Calculated properties

oxygen vacancy in amorphous In–Zn–O (In:Zn = 1:3)
functional: HSE06
remark: a learned potential made the glass; not checked against measurements
standard deviation over samples of the long-range migration barrier from the deepest site (charge +2): 0.18 eV

interstitial hydrogen in amorphous indium zinc oxide (In:Zn = 5:1)
functional: HSE06
remark: a learned potential made the glass; the activation energy is too high, to judge by measurements; some of HISS's saddles weren't converged
standard deviation over samples of the long-range migration barrier from the deepest site (charge +1): 0.10 eV

interstitial hydrogen in amorphous gallium zinc oxide (Ga:Zn = 1:1)
functional: r2SCAN
remark: a learned potential made the glass; the activation energy is too high, to judge by measurements
standard deviation over samples of the long-range migration barrier from the deepest site (charge +1): 0.10 eV